Computed values

r2SCAN+rVV10 run on zirconium rhenium sulfide ZrReS4 (space group No. 12), 2D form, 2L finished: average nearest-neighbor distance = 2.414 Å, thickness excluding van der Waals radii = 9.384 Å, average interlayer distance d = 6.026 Å
r²SCAN run on As1 In5 P2 Sb2 (space group No. 44), (100) surface, 6.5 Å thick film finished: average nearest-neighbor distance = 2.617 Å, distance between the top and bottom atomic planes of the slab = 5.207 Å, minimum nearest-neighbour distance = 2.525 Å
r²SCAN run on intermetallic NbNiAl2 (space group No. 119), (100) surface, 5.7 Å thick film finished: average nearest-neighbor distance = 2.581 Å, distance between the top and bottom atomic planes of the slab = 3.953 Å, minimum nearest-neighbour distance = 2.527 Å
r²SCAN run on Pd13Sn2 (space group P-1), (100) surface, 9.0 Å film finished: average nearest-neighbor distance = 2.697 Å, distance between the top and bottom atomic planes of the slab = 7.915 Å, minimum nearest-neighbour distance = 2.612 Å
r²SCAN run on C2 Hf4 Se1 Sn1 (space group No. 187), (11-20) surface, 8.4 Å thick film finished: average nearest-neighbor distance = 2.367 Å, distance between the top and bottom atomic planes of the slab = 7.589 Å, minimum nearest-neighbour distance = 2.165 Å
PBEsol run on CaMgGa2Al, (100) film, about 11 Å thick, with In for the outermost Al finished: average nearest-neighbor distance = 2.696 Å, thickness excluding van der Waals radii = 9.085 Å, substituent–host nearest-neighbor distance in the film = 2.724 Å
HSE06 run on calcium chromium nitride Ca2CrN3 (space group No. 2), (100) surface, 4.7 Å thick film finished: average nearest-neighbor distance = 1.912 Å, distance between the top and bottom atomic planes of the slab = 4.064 Å, minimum nearest-neighbour distance = 1.647 Å
r²SCAN run on intermetallic Ba4CuZn (space group No. 123), (101) surface, 11.5 Å thick film finished: average nearest-neighbor distance = 3.269 Å, distance between the top and bottom atomic planes of the slab = 12.12 Å, minimum nearest-neighbour distance = 3.106 Å